DFT results

* (101) face of low cristobalite (SiO2) bearing 4.9 F atoms per nm², etch step (*O)3SiF + H(g) → (*O)2SiHF + *O• (H• breaking the Si-O back bond, from the Si side), simulation cell of 1.63 nm²: r²SCAN+rVV10 zero-point correction to the adsorption energy before reaction 0.03 eV, zero-point correction to the reaction energy (from the separated reactants to the product) 0.17 eV
* otherwise hydrogen-terminated 4H-SiC(0001) surface with steps one bilayer high, reaction Al(CH3)3(g) → Al(CH3)2* + CH3* (dissociative adsorption) at two neighbouring atoms of a step's edge (bare C and bare C), A = 2.62 nm² per surface cell: r²SCAN+rVV10 zero-point correction to the adsorption energy before reaction 0.00 eV, zero-point correction to the reaction energy (from the separated reactants to the product) 0.12 eV
* (2×1)-reconstructed Si(100) carrying one Cl on every dimer atom, etch step (*Ge)2(*GeCl)SiCl + Cl2(g) → (*Ge)2SiCl2 + *GeCl2 (Cl2 breaking the Si-Ge dimer bond; Ge in place of three of the site's Si neighbours), surface area of 1.18 nm² per cell: r²SCAN+rVV10 zero-point correction to the adsorption energy before reaction 0.01 eV, zero-point correction to the reaction energy (from the separated reactants to the product) 0.04 eV
* Cl-terminated Ge(111) with one Cl per top-layer Ge atom, etch step (*Ge)3GeCl + Cl2(g) → (*Ge)2GeCl2 + *GeCl (Cl2 breaking the Ge-Ge back bond), surface area of 1.25 nm² per cell: r²SCAN+rVV10 zero-point correction to the adsorption energy before reaction 0.01 eV
* a-HfO2 surface, F surface density 6.7 nm⁻², etch step *HfF4 + HF(g) → *HfF4-F + H (on 1 O) (HF splitting its H-F bond), initial Hf site coordination: 3 O at 1.96/2.03/2.03 Å + 4 F at 2.16/2.18/2.25/2.43 Å, A_cell = 1.19 nm²: r²SCAN+rVV10 (remark: one patch of a glass that a learned potential made; one site of one small amorphous model; the surface is metastable, as it has a lower form) zero-point correction to the adsorption energy before reaction 0.07 eV
* a-Al2O3 surface, no adsorbates, ligand transfer O* + Hhfac → O-H* + hfac*, which hands hfac to a top Al atom (originally bonded to 3 O), surface area of 1.11 nm² per cell: r²SCAN+rVV10 (remark: one patch of a glass that a learned potential made) zero-point correction to the adsorption energy before reaction 0.04 eV, zero-point correction to the reaction energy (from the separated reactants to the product) 0.05 eV